DFT results

## K3LiO2 (space group Pn-3m), at 4 GPa
HSE06@PBE results
computed energy gap: 3.39 eV

## RbAgBi₂O₄ (space group C2)
HSE06@PBE results
computed energy gap: 3.16 eV

## CeTe₃ (cerium tritelluride), two-dimensional (2D) nanosheet, +2% biaxial strain in its plane
HSE06 results
computed energy gap: 0.00 eV

## SiO₂ (silica) (space group P6₂22), -1% uniaxial strain along [11-20]
PBE0@PBE results
computed energy gap: 8.14 eV
expt.: unstrained SiO2 (phase not stated): band gap = 9.0 eV (indirect)

## TaNb₂C₃ (space group Cm), on the lattice of TaNb2N3
PBEsol results
computed energy gap: 0.00 eV

## Li₂Sc₂SiGe₃O₁₂ (space group P1)
PBE0 results
computed energy gap: 6.44 eV

## wurtzite aluminum nitride (space group P6₃mc), +1.5% biaxial strain in the (0001) plane
GW (G₀W₀@PBE) results
computed energy gap: 5.16 eV
expt.: unstrained AlN (2H, P63mc): band gap = 6.2 eV (direct)

## In₃GaP₂As₂ (space group Cm), -1% biaxial strain in the (001) plane
rev-vdW-DF2 results
computed energy gap: 0.00 eV

## 2H-silicon carbide, -1.5% uniaxial strain along [11-20], other dimensions held
GW (G₀W₀@PBE) results
computed energy gap: 2.98 eV
expt.: unstrained SiC (2H, P63mc): band gap = 3.3 eV (298 K, indirect, approximate)

## In₂GaAl₄Sb₇ (space group Imm2)
PW91 results
computed energy gap: 0.24 eV

## rock-salt RbF (space group Fm-3m)
HSE06@PBE results
computed energy gap: 7.56 eV
expt.: band gap = 10.4 eV

## Nb₄O₅S₅ (space group P1̄)
LAK results
computed energy gap: 0.00 eV

## AgGa4 (space group P-6m2), on the lattice of AgAl4
PBE results
computed energy gap: 0.00 eV

## SnPtS₂Te₂ (space group Cm)
PBE results
computed energy gap: 0.00 eV

## InScZnO4 (space group R3m), on the lattice of InGaZnO4
TPSS results
computed energy gap: 2.25 eV

## AgAuF₄ (silver tetrafluoroaurate) (space group I4/mcm)
PBE0@PBE results
computed energy gap: 3.81 eV

## MgCdTe₂ (space group I4̄2d)
HSE06@PBE results
computed energy gap: 2.34 eV

## α-tin monosulfide
SCAN results
remark: doubtful
computed energy gap: 1.00 eV
expt.: band gap = 1.1 eV (orthorhombic, approximate)

## CuSn₃O₄ (space group P4mm), +3% biaxial strain in the (001) plane
vdW-DF-cx results
computed energy gap: 0.00 eV

## rock-salt europium(II) sulfide (space group Fm3̄m), +1.6% uniaxial strain along [111], other dimensions held
PBE results
computed energy gap: 0.00 eV
expt.: unstrained EuS (Fm-3m): band gap = 1.65 eV

## HfZr3O8 (space group C222), +2.25% biaxial strain in the (001) plane, other dimensions held
PBE results
computed energy gap: 3.89 eV

## Cd₂Bi (space group P6̄m2)
PBE results
computed energy gap: 0.00 eV

## PbSiP₂ (space group P3m1), at 2 GPa
optB88-vdW results
computed energy gap: 0.00 eV

## Mg₂SnSiO₆ (space group R3)
PBE+U results
computed energy gap: 3.40 eV